Within r²SCAN+DMFT at 600 K with no U on the anions, NiO [Fm3̄m] (double counting: following, bands: r2scan, kelvin: 600, wavelength: 633) is found to have a gap of the paramagnet in DMFT's optics of 3.0 eV, a reflectance at 633 nm by DMFT of 11 %, an absorption coefficient at 633 nm by DMFT of 0.0 per μm, a photon energy at which an insulator's absorption reaches 5 per μm by DMFT of 4.4 eV and a solar absorptance of a 200 nm film by DMFT of 0.0 %. Experiment gives NiO (Fm-3m) a band gap of 4.2 eV (probably optical gap).
Within r2SCAN, HfVN3 [C2/c] is found to have an energy of formation of -1.32 eV per atom.
InSbS₃ [Pnma] (wavelength: 355, thickness: 2000, diameter: 80, bias: 5, gap: HSE06, bands: semilocal) was studied in AMSET (on r²SCAN's bands), where its mobility of electrons in the photodiode equals 30.1 cm²/(V s) and its mobility of holes in the photodiode equals 5.2 cm²/(V s).
Within HSEsol, Rb₂Sn₄TeCl₈ [I4/m] (remark: without LO-TO splitting) is found to have a top optical phonon of 271 cm⁻¹.
Within r²SCAN+rVV10, Cs₄SeCl₂ [Cmmm] is found to have an energy of formation of -1.78 eV per atom.
Within r2SCAN, Pd₁₂P₂H₅ [Pmm2] is found to have a volume of 12.0 Å³ per atom.
Ag₂CdSnSe₄ [P2/m] was studied in r2SCAN, where its density equals 7.06 g/cm³, its energy above competing phases equals 65 meV/atom, its cohesive energy equals 2.88 eV/atom and its states at Fermi level equals 0.41 per eV per atom. When Ag2CdSnSe4 (orthorhombic, Cmc21) is measured, the density is 5.821 g/cm³ (X-ray density).
Be₁₂SiB₆ [Cm] (wavelength: 633, thickness: 10) was studied in PBEsol, where its least plasma energy over polarisations equals 4.66 eV, its ratio of the second-greatest to the greatest of the three principal plasma energies equals 0.98, its width of the clear window above the lowest plasmon equals 0.00 eV, its reflectance at 633 nm equals 41 %, its plasmonic quality −ε1/ε2 at 633 nm equals 0.66 and its lightness L* equals 45.